Ca6ZrO8 (calcium zirconium oxide) (Fm-3m) by r²SCAN → shear modulus of elasticity 73 GPa, modulus of elasticity 180 GPa
Sb2Te2S (R-3m) by r2SCAN+rVV10 → shear modulus of elasticity 20 GPa, modulus of elasticity 49 GPa
Sr2Sc2(B2O5)(BO3)2 (P-1) by r2SCAN+rVV10 → shear modulus of elasticity 53 GPa, modulus of elasticity 138 GPa
cubic MnBaO3 by r2SCAN+U → shear modulus of elasticity 119 GPa, modulus of elasticity 290 GPa
Ti3NbAl2C2 (titanium niobium aluminum carbide) (P3m1) by PBEsol → shear modulus of elasticity 122 GPa, modulus of elasticity 291 GPa
Ca3Lu4O9 (R3) by r2SCAN+rVV10 → shear modulus of elasticity 55 GPa, modulus of elasticity 145 GPa
ZrBi3Ge6O18 (P3) by r²SCAN → shear modulus of elasticity 31 GPa, modulus of elasticity 79 GPa
Sc5Sb2Te2 (Cmce) by r2SCAN+rVV10 → shear modulus of elasticity 38 GPa, modulus of elasticity 98 GPa